{"formula": "orthorhombic Re3TaB2", "sg": "Fmm2", "xc": "r²SCAN", "cell volume per atom [Å³ per atom]": 12.0}
{"formula": "CaxPb1−xTiO3 (x = 0.5)/NaSbO3 interface grown on Sr0.5Ca0.5GeO3(001)", "xc": "a dielectric-dependent hybrid + SOC", "remark": "this method failed a lab check: barrier for electrons", "CBO (NaSbO3 − Ca0.5Pb0.5TiO3) [eV]": -0.636}
{"formula": "Pm-3m RbMnF3(100) on I4/mmm PbF4(001)", "xc": "r2SCAN+rVV10 with HSE06 band edges", "CBO (RbMnF3 − PbF4) [eV]": 3.49}
{"formula": "Ba2BeSi2O7", "sg": "P-421m", "xc": "r²SCAN", "cell volume per atom [Å³ per atom]": 13.9}
{"formula": "ZnS0.1875Te0.8125/GaAs0.25Sb0.75 on InAs0.4375P0.5625(110)", "xc": "HSE06 + SOC", "VBO (ZnS0.1875Te0.8125 − GaAs0.25Sb0.75) [eV]": -0.813, "theoretical band gap E_g of ZnS0.1875Te0.8125 [eV]": 1.85, "theoretical band gap E_g of GaAs0.25Sb0.75 [eV]": 0.583}
{"formula": "Pt (110) (Fm-3m)/Tl2PtCl6 (110) (Fm-3m) contact", "xc": "r2SCAN+rVV10 with HSE06 band edges", "remark": "this method failed a lab check: a barrier's change between two metals on one substrate", "n-SBH [eV]": 0.624, "p-SBH [eV]": 1.94}
{"formula": "film of CaHI (001) (P4/nmm) on Si (100) (Fd-3m), lattice match 3", "xc": "r2SCAN+rVV10 with HSE06 band edges", "VBO (CaHI − Si) [eV]": -1.68, "CBO (CaHI − Si) [eV]": 1.12}
{"formula": "LaPb3 (110) (Pm-3m)/BAs (110) (F-43m) contact, lattice match 3", "xc": "r2SCAN+rVV10 with HSE06 band edges", "remark": "this method failed a lab check: a barrier's change between two metals on one substrate", "n-SBH [eV]": 1.35, "p-SBH [eV]": 0.409}
{"formula": "a-ZrO2/Ir3Hf interface", "xc": "r²SCAN", "remark": "a learned potential made the glass; this method failed a lab check: effective work function on HfO₂", "effective work function [eV]": 4.44}
{"formula": "P63mc BeO(11-20) on P63mc CuI(10-10)", "xc": "r2SCAN+rVV10", "separation work [J/m2]": 0.140, "shortest nearest-neighbor distance across the interface [Å]": 2.14, "interface dipole Δ [eV]": -0.289}
{"formula": "MgF2 (110) (P42/mnm) on a SnO2 (100) (P42/mnm) substrate", "xc": "r2SCAN+rVV10", "separation work [J/m2]": 0.767, "shortest nearest-neighbor distance across the interface [Å]": 1.96, "interface dipole Δ [eV]": -0.0607}
{"formula": "Fe (111) (Im-3m) on a Fe3Si (111) (Fm-3m) substrate, lattice match 2", "xc": "r2SCAN+rVV10", "separation work [J/m2]": 6.48, "shortest nearest-neighbor distance across the interface [Å]": 2.42, "CPD [eV]": -0.00531}
{"formula": "WN (0001) (P-6m2) on a Mo2N (101) (I41/amd) substrate, lattice match 2", "xc": "r2SCAN+rVV10", "shortest nearest-neighbor distance across the interface [Å]": 2.42}
{"formula": "film of SnS (100) (Pnma) on BaTiO3 (11-20) (R3m)", "xc": "r2SCAN+rVV10 with HSE06 band edges", "VBO (SnS − BaTiO3) [eV]": 2.95, "CBO (SnS − BaTiO3) [eV]": 0.515}
{"formula": "Sc2InO", "sg": "P63/mmc", "xc": "r²SCAN", "net magnetization [μB/atom]": 0.00}
{"formula": "tetragonal Zr3Te", "sg": "I-4", "case": "partner: sapphire(0001), face: (1 1 0)", "xc": "a learned potential, on a structure that it relaxed and DFT didn't", "work of adhesion to the (0001) sapphire surface by machine-learned force field (MLFF-optimised structure, not DFT-optimised) [J/m2]": 1.39}
{"formula": "TaN (100) (Fm-3m) on a K2UO4 (001) (I4/mmm) substrate", "xc": "r2SCAN+rVV10", "shortest nearest-neighbor distance across the interface [Å]": 1.97, "interface dipole Δ [eV]": 1.05}
{"formula": "In0.375Ga0.625As0.375Sb0.625/In0.1875Al0.8125As on InP(001)", "xc": "HSE06 + SOC", "CBO (In0.1875Al0.8125As − In0.375Ga0.625As0.375Sb0.625) [eV]": 0.364, "VBO (In0.375Ga0.625As0.375Sb0.625 − In0.1875Al0.8125As) [eV]": 1.03, "theoretical band gap E_g of In0.375Ga0.625As0.375Sb0.625 [eV]": 0.362, "theoretical band gap E_g of In0.1875Al0.8125As [eV]": 1.75}
{"formula": "film of MgF2 (100) (P42/mnm) on ZrO2 (110) (Fm-3m), lattice match 3", "xc": "r2SCAN+rVV10 with HSE06 band edges", "VBO (MgF2 − ZrO2) [eV]": -3.01, "CBO (MgF2 − ZrO2) [eV]": 1.62}
{"formula": "Ru (0001) (P63/mmc)/MgO2H2 (0001) (P-3m1) contact", "xc": "r2SCAN+rVV10 with HSE06 band edges", "remark": "this method failed a lab check: a barrier's change between two metals on one substrate", "n-SBH [eV]": 4.88, "p-SBH [eV]": 1.66}
{"formula": "film of AlN (0001)A (P63mc) on B6As (0001) (R-3m)", "xc": "r2SCAN+rVV10 with HSE06 band edges", "VBO (AlN − B6As) [eV]": -0.684, "CBO (AlN − B6As) [eV]": 1.57}
{"formula": "CuAlS2 (110) (I-42d) on a ZrO2 (110) (Fm-3m) substrate", "xc": "r2SCAN+rVV10", "separation work [J/m2]": 1.78, "shortest nearest-neighbor distance across the interface [Å]": 1.81, "interface dipole Δ [eV]": 3.16}
{"formula": "ScAl3 (111) (Pm-3m)/CaF2 (111) (Fm-3m) contact", "xc": "r2SCAN+rVV10 with HSE06 band edges", "remark": "this method failed a lab check: a barrier's change between two metals on one substrate", "n-SBH [eV]": 2.84, "p-SBH [eV]": 6.65}
{"formula": "ScAl3 (111) (Pm-3m) on a MgO (100) (Fm-3m) substrate, lattice match 2", "xc": "r2SCAN+rVV10", "shortest nearest-neighbor distance across the interface [Å]": 1.97, "interface dipole Δ [eV]": 1.87}
{"formula": "Cmcm ZrSi(010) on Fdd2 Sr3P4(010)", "xc": "r2SCAN+rVV10", "shortest nearest-neighbor distance across the interface [Å]": 2.32, "interface dipole Δ [eV]": 1.62}
{"formula": "ZrRu (110) (Pm-3m) on an AlGaN2 (010) (Pmc21) [wurtzite (10-10)] substrate, lattice match 3", "xc": "r2SCAN+rVV10", "remark": "this method failed a lab check: work of separation", "separation work [J/m2]": 2.79}
{"formula": "Al (111) (Fm-3m) on a Na2Te (111) (Fm-3m) substrate", "xc": "r2SCAN+rVV10", "remark": "this method failed a lab check: work of separation", "separation work [J/m2]": 0.365}
{"formula": "Pt (100) (Fm-3m) on a BaS (100) (Fm-3m) substrate", "xc": "r2SCAN+rVV10", "remark": "this method failed a lab check: work of separation", "separation work [J/m2]": 1.60}
{"formula": "film of KCl (100) (Fm-3m) on NaMgAs (001) (P4/nmm)", "xc": "r2SCAN+rVV10 with HSE06 band edges", "VBO (KCl − NaMgAs) [eV]": -3.80, "CBO (KCl − NaMgAs) [eV]": 1.03}
{"formula": "Fm-3m KCl(100) on R-3m Ca2AsI(10-14)", "xc": "r2SCAN+rVV10", "separation work [J/m2]": 0.572, "shortest nearest-neighbor distance across the interface [Å]": 2.89, "interface dipole Δ [eV]": -1.61}
{"formula": "Fm-3m SrS(100) on R-3m RbSmS2(0001)", "xc": "r2SCAN+rVV10 with HSE06 band edges", "remark": "4f levels left out", "VBO (SrS − RbSmS2) [eV]": -2.61, "CBO (SrS − RbSmS2) [eV]": -2.28}
{"formula": "Rh (001)–ZnWO4 (010) interface", "xc": "r2SCAN+rVV10", "remark": "this method failed a lab check: a work of adhesion's change between two substrates", "ideal work of separation (W_sep) [J/m2]": 1.25, "interfacial work of adhesion (bounded above by 2γ of the metal) [J/m2]": 1.25, "contact angle (CA) [degrees]": 126}